Q: What does DFT-r2SCAN give for Cd2SSe [P3m1] (+2.25% shear strain between [11-20] and [1-100])?
A: The avg. NN distance r$_{NN}$ is 2.584 Å, the smallest first-neighbour distance of sulfur is 2.550 Å and the first-shell S bond distance (max.) is 2.578 Å.

Q: What does DFT-r2SCAN give for Sc3RuIr2Al3 [P-62m] (-3.6% uniaxial strain along [0001], other dimensions held)?
A: The avg. NN distance r$_{NN}$ is 2.645 Å, the smallest first-neighbour distance of scandium is 2.752 Å and the first-shell Sc bond distance (max.) is 3.116 Å.

Q: What does DFT-PBEsol give for MnNi6In [P4/mmm] (on the lattice of MnPd6In)?
A: The avg. NN distance r$_{NN}$ is 2.673 Å and the average Ni-site bond length (12 nearest neighbors) is 2.766 Å.

Q: What does DFT-r2SCAN give for trigonal PdCsO$_6$Br [P312] (using the CsPdO$_6$I cell parameters)?
A: The avg. NN distance r$_{NN}$ is 1.991 Å and the average Br-site bond length (6 nearest neighbors) is 1.832 Å.

Task: estimate the DFT-r2SCAN result for monoclinic Cu$_4$SiGeTe$_6$ [Cm] (-2.4% (100) biaxial strain, out-of-plane dimension fixed).
Answer: avg. NN distance r$_{NN}$ 2.511 Å, smallest first-neighbour distance of germanium 2.566 Å and first-shell Ge bond distance (max.) 2.713 Å

Task: estimate the DFT-r2SCAN result for hexagonal InCu$_2$AgPd$_2$ [P$\bar{6}$m2] (using the Ni$_2$AgCu$_2$In cell parameters).
Answer: avg. NN distance r$_{NN}$ 2.512 Å and average Pd-site bond length (14 nearest neighbors) 2.765 Å

Task: estimate the DFT-r2SCAN result for monoclinic Ga$_3$InCo$_2$Y$_4$ [Cm] (uniaxial ε_[010] = +3%, ε$_⊥$ = 0).
Answer: avg. NN distance r$_{NN}$ 2.681 Å, smallest first-neighbour distance of cobalt 2.427 Å and first-shell Co bond distance (max.) 3.166 Å

Q: What does DFT-HSE06 give for trigonal Zn$_4$Cd$_4$Se$_7$Te [P3m1] (+2.25% [11$\bar{2}$0]/[0001] shear strain)?
A: The avg. NN distance r$_{NN}$ is 2.545 Å, the smallest first-neighbour distance of zinc is 2.467 Å and the first-shell Zn bond distance (max.) is 2.547 Å.

Task: estimate the DFT-PBEsol result for MnIr3 [I4/mmm] (spins 120° spiral).
Answer: avg. NN distance r$_{NN}$ 2.669 Å

Task: estimate the DFT-r2SCAN result for monoclinic PtHf$_2$Ge [P2$_1$/m] (+1.5% (001) biaxial strain, out-of-plane dimension fixed).
Answer: avg. NN distance r$_{NN}$ 2.702 Å, smallest first-neighbour distance of germanium 2.645 Å and first-shell Ge bond distance (max.) 3.079 Å

Task: estimate the DFT-PBEsol result for tetragonal Ni$_3$Pd$_2$Fe$_3$Mn$_2$ [P4/mmm] (using the Mn$_2$Fe$_3$Co$_2$Ni$_3$ cell parameters).
Answer: avg. NN distance r$_{NN}$ 2.400 Å and average Pd-site bond length (12 nearest neighbors) 2.520 Å

Q: What does DFT-r2SCAN give for D019 WIr3 [P63/mmc] (+1.6% biaxial strain in the (11-20) plane, other dimensions held)?
A: The avg. NN distance r$_{NN}$ is 2.751 Å, the smallest first-neighbour distance of tungsten is 2.753 Å and the first-shell W bond distance (max.) is 2.796 Å.

Q: What does DFT-r2SCAN give for orthorhombic Nb$_7$Ta [Immm] (using the TaMo$_7$ cell parameters)?
A: The avg. NN distance r$_{NN}$ is 2.738 Å and the mean first-shell distance at the Nb site is 2.817 Å.

Task: estimate the r2SCAN+rVV10 result for hexagonal W$_3$Se$_2$Te$_4$ [P$\bar{6}$m2] (+2% (0001) biaxial strain, out-of-plane dimension fixed).
Answer: avg. NN distance r$_{NN}$ 2.678 Å, smallest first-neighbour distance of selenium 2.588 Å and first-shell Se bond distance (max.) 2.588 Å

Task: estimate the r2SCAN+D3(BJ) result for monoclinic HfSe$_3$ [P2$_1$/m] (-3% (001) biaxial strain, out-of-plane dimension fixed).
Answer: avg. NN distance r$_{NN}$ 2.525 Å, smallest first-neighbour distance of hafnium 2.687 Å and first-shell Hf bond distance (max.) 2.801 Å

Task: estimate the DFT-PBEsol result for Fe3PdNi12 [P4/mmm] (+4.5% shear strain between [001] and [110]).
Answer: avg. NN distance r$_{NN}$ 2.420 Å, smallest first-neighbour distance of nickel 2.394 Å and first-shell Ni bond distance (max.) 2.611 Å

Q: What does DFT-r2SCAN give for monoclinic Ge$_2$C$_3$ [C2/m] (using the Si$_2$C$_3$ cell parameters)?
A: The avg. NN distance r$_{NN}$ is 1.728 Å and the mean first-shell distance at the Ge site is 1.917 Å.

Q: What does DFT-r2SCAN give for Ca2Ag7AuP4 [Pm] (+2.4% biaxial strain in the (001) plane, other dimensions held)?
A: The avg. NN distance r$_{NN}$ is 2.619 Å, the smallest first-neighbour distance of phosphorus is 2.453 Å and the first-shell P bond distance (max.) is 2.734 Å.

Task: estimate the DFT-PBEsol result for monoclinic PtNiLa$_2$O$_6$ [C2/m] (uud state).
Answer: avg. NN distance r$_{NN}$ 2.081 Å

Task: estimate the DFT-PBEsol result for a sheet of CoCl2.
Answer: avg. NN distance r$_{NN}$ 2.387 Å, thickness d from the bottommost to the topmost atom 2.680 Å, lattice parameter along the a axis 3.421 Å and average Co-site bond length (4 nearest neighbors) 2.387 Å

Task: estimate the DFT-r2SCAN result for tetragonal Nb$_2$TiGe$_2$ [P4/mbm] (using the TiNb$_2$Si$_2$ cell parameters).
Answer: avg. NN distance r$_{NN}$ 2.541 Å and average Ge-site bond length (9 nearest neighbors) 2.614 Å

Task: estimate the r2SCAN+D3(BJ) result for triclinic C$_{16}$H$_{11}$ClO [P1] (uniaxial ε_[010] = +2.25%, ε$_⊥$ = 0).
Answer: avg. NN distance r$_{NN}$ 1.168 Å, smallest first-neighbour distance of oxygen 1.225 Å and first-shell O bond distance (max.) 1.225 Å

Q: What does DFT-r2SCAN give for cubic ZrB$_{12}$ [Fm$\bar{3}$m] (+2% (001) biaxial strain, out-of-plane dimension fixed)?
A: The avg. NN distance r$_{NN}$ is 1.785 Å, the smallest first-neighbour distance of zirconium is 2.755 Å and the first-shell Zr bond distance (max.) is 2.799 Å.

Q: What does DFT-r2SCAN give for V7Co [Pm-3] (on the lattice of Ta7Co)?
A: The avg. NN distance r$_{NN}$ is 2.661 Å and the mean first-shell distance at the V site is 2.993 Å.

Task: estimate the DFT-r2SCAN result for cubic PbVO3 [Pm-3m] (on the lattice of BaVO3).
Answer: avg. NN distance r$_{NN}$ 2.132 Å and average Pb-site bond length (12 nearest neighbors) 2.785 Å

Task: estimate the DFT-PBEsol result for orthorhombic NiCoFeMn [Pmm2] (using the MnFePtNi cell parameters).
Answer: avg. NN distance r$_{NN}$ 2.577 Å and average Co-site bond length (12 nearest neighbors) 2.588 Å

Q: What does DFT-PBEsol give for D019 Fe$_3$Ge (90° magnetic spiral)?
A: The avg. NN distance r$_{NN}$ is 2.481 Å.

Task: estimate the DFT-HSE06 result for BaOsGeO6 [P312] (+3.6% shear strain between [1-100] and [11-20]).
Answer: avg. NN distance r$_{NN}$ 1.987 Å, smallest first-neighbour distance of barium 2.732 Å and first-shell Ba bond distance (max.) 2.794 Å

Q: What does DFT-r2SCAN give for monoclinic AlIn$_2$P$_3$ [C2/m] (+2.25% (001) biaxial strain, out-of-plane dimension fixed)?
A: The avg. NN distance r$_{NN}$ is 2.529 Å, the smallest first-neighbour distance of phosphorus is 2.272 Å and the first-shell P bond distance (max.) is 2.832 Å.

Q: What does DFT-r2SCAN give for monoclinic TaSi$_2$ [C2/m] (using the TaAs$_2$ cell parameters)?
A: The avg. NN distance r$_{NN}$ is 2.535 Å and the mean first-shell distance at the Si site is 2.619 Å.

Task: estimate the DFT-r2SCAN result for Sr2Hf2ZrO8 [C2/m] (on the lattice of Ba2Hf2ZrO8).
Answer: avg. NN distance r$_{NN}$ 2.155 Å and average Sr-site bond length (6 nearest neighbors) 2.653 Å

Q: What does DFT-r2SCAN give for orthorhombic InPd$_3$Ag$_3$Sb [Imm2] (+2.4% (010) biaxial strain, out-of-plane dimension fixed)?
A: The avg. NN distance r$_{NN}$ is 2.796 Å, the smallest first-neighbour distance of palladium is 2.743 Å and the first-shell Pd bond distance (max.) is 3.439 Å.